Formula & Space group & Case & Method & Remark & Surface energy [J/m^2] \\
\hline
Bi2Th & P4/nmm & (100) surface plane, t_film = 6.8 Å & PBEsol & - & 1.04 \\
indium(I) iodide & Cmcm & (001) surface plane, t_film = 14.1 Å & SCAN & doubtful: it includes the strain energy of another functional's geometry & 0.14 \\
AuCdSb & F-43m & (110) surface, 7.1 Å film & PET-OMat-S (machine-learned potential) & - & 0.30 \\
PtNiGe2 & Pmn21 & (100) surface, 7.2 Å film & PBEsol & - & 1.50 \\